{"compound": "NbAg", "space_group": "No. 129", "method": "revTPSS", "remark": "doubtful: it includes the strain energy of another functional's geometry", "formation enthalpy [eV per atom]": 0.11}
{"compound": "Zn₂GeO₄ (zinc germanate)", "space_group": "No. 74", "method": "DFT-r2SCAN", "formation enthalpy [eV per atom]": -1.70}
{"compound": "Nb₃Rh", "space_group": "No. 225", "method": "vdW-DF3-opt1", "formation enthalpy [eV per atom]": -0.23}
{"compound": "Zr₂PtPd", "space_group": "No. 38", "method": "DFT-HSE06", "formation enthalpy [eV per atom]": -1.04}
{"compound": "Li₅PTe", "space_group": "No. 123", "method": "MACE-MPA-0 (machine-learned potential)", "formation enthalpy [eV per atom]": -0.76}
{"compound": "BiSb₃Nb₄O₁₆", "space_group": "No. 1", "method": "DFT (LDA)", "remark": "doubtful: it includes the strain energy of another functional's geometry", "formation enthalpy [eV per atom]": -2.47}
{"compound": "LuPt₂Si₂", "space_group": "No. 139", "method": "PET-OMat-S (machine-learned potential)", "formation enthalpy [eV per atom]": -0.97}
{"compound": "Cu₃Sn", "space_group": "No. 221", "experiment": "Cu3Sn (orthorhombic Cu3Ti type, Pmmn): formation enthalpy = -32.8 kJ/mol", "method": "DFT-HSE06", "formation enthalpy [eV per atom]": 0.00}
{"compound": "LaCaAuAg", "space_group": "F-43m", "method": "r2SCAN+SOC", "formation enthalpy [eV per atom]": -0.60}
{"compound": "MnRu2Bi", "space_group": "Fm-3m", "method": "r2SCAN+rVV10", "formation enthalpy [eV per atom]": 0.10}
{"compound": "TaRuSi", "space_group": "Cmcm", "method": "DFT-HSE06", "remark": "doubtful: it includes the strain energy of another functional's geometry", "formation enthalpy [eV per atom]": -0.67}
{"compound": "Zr₃TaCN₃", "space_group": "No. 38", "method": "DFT-PBEsol", "formation enthalpy [eV per atom]": -1.53}
{"compound": "CoRh₂Ni", "space_group": "No. 119", "method": "SevenNet-l3i5 (machine-learned potential)", "formation enthalpy [eV per atom]": 0.07}
{"compound": "V4Mn5Os", "space_group": "Cmmm", "method": "DFT-PBEsol", "formation enthalpy [eV per atom]": -0.19}
{"compound": "Na₂HgCl₄ (sodium tetrachloromercurate)", "space_group": "No. 65", "method": "DFT (LDA)", "formation enthalpy [eV per atom]": -1.49}
{"compound": "ScZrAl", "space_group": "No. 107", "method": "PET-OMat-S (machine-learned potential)", "formation enthalpy [eV per atom]": -0.30}
{"compound": "YHBrI", "space_group": "No. 186", "method": "rev-vdW-DF2", "formation enthalpy [eV per atom]": -1.66}
{"compound": "Mg2Cd2S3Te", "space_group": "Cmmm", "method": "DFT-r2SCAN", "formation enthalpy [eV per atom]": -0.99}
{"compound": "Ni2AuAl", "space_group": "P4/mmm", "method": "OFR2", "formation enthalpy [eV per atom]": -0.38}
{"compound": "Mg₂ZnCdTe₄", "space_group": "No. 82", "method": "PBEsol+D3(BJ)", "remark": "doubtful: it includes the strain energy of another functional's geometry", "formation enthalpy [eV per atom]": -0.50}
{"compound": "Zr₂VRh", "space_group": "No. 123", "method": "DFT-PBEsol", "formation enthalpy [eV per atom]": -0.35}
{"compound": "Zr₂VC₃", "space_group": "No. 71", "method": "MS-B86bl", "formation enthalpy [eV per atom]": -0.64}
{"compound": "BaZnO₂ (barium zincate)", "space_group": "No. 152", "method": "LAK", "remark": "doubtful: it includes the strain energy of another functional's geometry", "formation enthalpy [eV per atom]": -2.34}
{"compound": "MgLaZn₂Ga", "space_group": "No. 119", "method": "rSCAN", "remark": "doubtful: it includes the strain energy of another functional's geometry", "formation enthalpy [eV per atom]": -0.42}
{"compound": "Cr3Si", "space_group": "Pm-3n", "experiment": "formation enthalpy = -138.1 kJ/mol", "method": "DFT-HSE06", "formation enthalpy [eV per atom]": 0.44}
{"compound": "La2ZnAl3", "space_group": "R-3m", "method": "DFT-HSE06", "formation enthalpy [eV per atom]": -0.52}
{"compound": "ordered PbS₀.₆Te₀.₄", "space_group": "No. 119", "method": "rVV10", "formation enthalpy [eV per atom]": -0.35}
{"compound": "Ca₂Pt₂Cd", "space_group": "No. 71", "method": "DFT-PBEsol", "formation enthalpy [eV per atom]": -0.79}
{"compound": "Fr₂CsScF₆", "space_group": "No. 87", "method": "DFT-PBEsol", "formation enthalpy [eV per atom]": -3.27}
{"compound": "LuNi₄Au", "space_group": "No. 216", "method": "DFT-PBEsol", "formation enthalpy [eV per atom]": -0.41}
{"compound": "CaCo₃ZnAl", "space_group": "No. 10", "method": "PET-OMat-S (machine-learned potential)", "formation enthalpy [eV per atom]": -0.15}
{"compound": "NbSiC₂", "space_group": "No. 186", "method": "AM05", "remark": "doubtful: it includes the strain energy of another functional's geometry", "formation enthalpy [eV per atom]": 0.15}